Computed values

r²SCAN gives Pt2NiGe4 (R-3m) a DOS near E<sub>F</sub> (about ±0.4 eV) of 0.351 states/eV per atom.

HSE predicts that a neutral Sr vacancy (V<sub>Sr</sub>) (4-fold site) in Sr<sub>5</sub>BiAs<sub>2</sub> (I4/mcm) (32-atom simulation cell) has a DOS near E<sub>F</sub> (about ±0.4 eV) of 0.232 states/eV per atom.

LDA predicts that Ta3V3Si2Ge (P-6) has a DOS near E<sub>F</sub> (about ±0.4 eV) of 0.959 states/eV per atom, a spin polarization near the Fermi level of -1.64 % and a largest local magnetic moment (spin contribution) of 0.305 μB.

HSE gives neutral Ca on the In site (Ca<sub>In</sub>) in CaCu<sub>4</sub>In (F-43m) (24-atom simulation cell) a DOS near E<sub>F</sub> (about ±0.4 eV) of 0.291 states/eV per atom.

HSE gives Yb-site Sc (Sc<sub>Yb</sub>) in YbIr<sub>2</sub> (Fd-3m) (1 of 8 replaced) a DOS near E<sub>F</sub> (about ±0.4 eV) of 0.439 states/eV per atom.

BEEF-vdW gives Co-site Ir (Ir<sub>Co</sub>) in Y<sub>2</sub>Ru<sub>3</sub>CoSi<sub>4</sub> (P-4m2) (1 of 4 replaced) a DOS near E<sub>F</sub> (about ±0.4 eV) of 0.506 states/eV per atom.

r²SCAN+SOC predicts that a neutral C vacancy (next to 3 Hf and 3 Ti) in HfTi4Al2C3 (R-3m) (40-atom cell) has a DOS near E<sub>F</sub> (about ±0.4 eV) of 0.370 states/eV per atom.

HSE gives a neutral As vacancy (V<sub>As</sub>) (site 2 of 4) in HfZr<sub>2</sub>Pd<sub>4</sub>As<sub>4</sub> (P1) (33-atom simulation cell) a DOS near E<sub>F</sub> (about ±0.4 eV) of 0.210 states/eV per atom.

HSE gives La2BiO2 (I4/mmm) a DOS near E<sub>F</sub> (about ±0.4 eV) of 0.135 states/eV per atom.

HSE predicts that Pt<sub>2</sub>CuAl (P4/mmm) has a DOS near E<sub>F</sub> (about ±0.4 eV) of 0.164 states/eV per atom.

r²SCAN predicts that Rh<sub>2</sub>AgSn<sub>4</sub> (R-3m) has a DOS near E<sub>F</sub> (about ±0.4 eV) of 0.393 states/eV per atom.

GGA-PBEsol gives TiPt<sub>2</sub>Ga (Pmmn) a DOS near E<sub>F</sub> (about ±0.4 eV) of 0.569 states/eV per atom.